{"formula": "S diffusion away from the bulk at the Al-terminated RuAl(100) surface", "case": "θ_S = 1.4 nm⁻², IS: lowest subsurface minimum at depth ≤ 2.15 Å, FS: lowest on-surface minimum", "xc": "rev-vdW-DF2 + harmonic transition-state theory", "remark": "not checked against measurements; a host atom moved far off its site; metastable, as a structure with a displaced host atom lies over 1 eV lower; the saddle leads to a state with a displaced host atom", "decadic logarithm of the 200 °C rate coefficient in s⁻¹": 3.9, "decadic logarithm of the 300 °C rate coefficient in s⁻¹": 5.5, "decadic logarithm of the 400 °C rate coefficient in s⁻¹": 6.5}
{"formula": "S diffusion from a deeper to a shallower site at Ni/Si-terminated NiSi(111)", "case": "axes b < a < c, 1.3 S atoms/nm², from its most stable site up to 2.15 Å deep to that on the surface", "xc": "rev-vdW-DF2 + harmonic transition-state theory", "remark": "not checked against measurements; a whole plane shifted sideways, so it may depend on the slab's size; metastable, as a structure with a displaced host atom lies over 1 eV lower; rough, as the saddle is mainly a motion of other atoms; the saddle leads to a state with a displaced host atom; almost no barrier, so only a formal rate", "decadic logarithm of the 200 °C rate coefficient in s⁻¹": 13.0, "decadic logarithm of the 300 °C rate coefficient in s⁻¹": 13.1, "decadic logarithm of the 400 °C rate coefficient in s⁻¹": 13.1}
{"formula": "oxygen outdiffusion at the silicon-terminated (111) surface of C54 TiSi₂", "case": "axes a < b < c, the most weakly bound atom of an adsorbed layer of 10.3 O atoms/nm² (7 per cell), with the others left on the surface, from its most stable site 2.15 to 4.3 Å deep to that up to 2.15 Å deep", "xc": "RPBE + harmonic transition-state theory on rescaled rev-vdW-DF2 geometries and vibrations", "remark": "not checked against measurements; the clean surface is partly reconstructed; rough, as the saddle is mainly a motion of other atoms", "decadic logarithm of the 200 °C rate coefficient in s⁻¹": 11.3, "decadic logarithm of the 300 °C rate coefficient in s⁻¹": 11.6, "decadic logarithm of the 400 °C rate coefficient in s⁻¹": 11.8}
{"formula": "gas-phase reaction Ti(N(CH3)2)2Cl2 → Ti(CH3NCH2)Cl2 + HN(CH3)2", "xc": "transition-state theory on r2SCAN-D4//PBE0-D3(BJ) with Lindemann falloff", "remark": "the same calculation in ωB97M-V missed its lab check on main-group rates; the saddle lies below the separated products", "log10 k (s⁻¹) at 300 °C in 100 Pa N₂": -1.7}
{"formula": "gas-phase reaction Al(C2H5)2(MeCp) → AlH(C2H5)(MeCp) + C2H4", "xc": "transition-state theory on PBE0-D3(BJ) with Lindemann falloff", "remark": "the same calculation in ωB97M-V missed its lab check on main-group rates", "log10 k (s⁻¹) at 300 °C in 100 Pa N₂": -1.4}
{"formula": "diffusion of subsurface N toward the W(110) surface", "case": "θ_N = 1.8 nm⁻², IS: lowest subsurface minimum at depth ≤ 2.15 Å, FS: lowest on-surface minimum", "xc": "RPBE + harmonic transition-state theory on rescaled rev-vdW-DF2 geometries and vibrations", "decadic logarithm of the 200 °C rate coefficient in s⁻¹": 11.8, "decadic logarithm of the 300 °C rate coefficient in s⁻¹": 12.0, "decadic logarithm of the 400 °C rate coefficient in s⁻¹": 12.1}
{"formula": "gas-phase reaction Al(CH3CH(CH2)CH3)2(MeCp) → AlH(CH3CH(CH2)CH3)(MeCp) + CH3C(CH2)CH3", "xc": "transition-state theory on r2SCAN-D4//PBE0-D3(BJ) with Lindemann falloff", "remark": "the same calculation in ωB97M-V missed its lab check on main-group rates", "log10 k (s⁻¹) at 300 °C in 100 Pa N₂": 1.9}
{"formula": "gas-phase reaction Al(CH3)2Cp → Al(cyclo[CCHCHCHCH])(CH3) + CH4", "xc": "transition-state theory on PBE0-D3(BJ) with Lindemann falloff", "remark": "the same calculation in ωB97M-V missed its lab check on main-group rates", "log10 k (s⁻¹) at 300 °C in 100 Pa N₂": -11.8}